DFT results

Within PBE0-D3(BJ)/SMD//B3LYP-D4 with no outer waters and a literature proton hydration energy, the aqueous half-reaction [Mn(H2O)6]³⁺ + e⁻ ⇌ [Mn(H2O)6]²⁺ (remark: the same calculation in ωB97M-V/SMD missed its lab check; the method's mean absolute error on like measurements is 0.38 V) is found to have a standard reduction potential vs. SHE of 2.40 V.

Within CCSD(T)//PBE0-D3(BJ), the gas-phase reaction ZnMe(vinyl) → ZnMe + vinyl (remark: not checked against measurements) is found to have a bond dissociation enthalpy at 298 K of 351.2 kJ/mol.

Within r²SCAN, an O atom (bonded to 1 In, 1 Ga and 1 Zn; 3.42 Å from the defect) at an O vacancy holding one H (charge -1; as H on metal; the missing O was bonded to 3 Ga; nearest metals Ga at 1.4 Å, In at 2.1 Å, Zn at 2.4 Å, Ga at 3.3 Å and Ga at 3.4 Å) in a-In–Ga–Zn–O with cation ratio In:Ga:Zn = 1:3:2 (remark: such values missed their lab check; a learned potential made the glass; metals trap two of the electrons, and in HSE06 such forms are almost never as stable as charge +1) is found to have a ¹⁷O QCC (C_Q) of 4.15 MHz and an EFG tensor asymmetry of 0.25.

Within r2SCAN+rVV10, AlCl3 adsorbed on α-quartz SiO2(0001) with 9.7 × 10¹⁴ geminal silanols per cm² (molecularly adsorbed at 0.70 per nm²) is found to have a shortest adsorbate–surface Al–O distance of 1.86 Å, a shortest H···Cl hydrogen-bond distance (surface O-H donor) of 2.20 Å and a largest adsorption-induced change in Al-Cl bond length of 0.067 Å.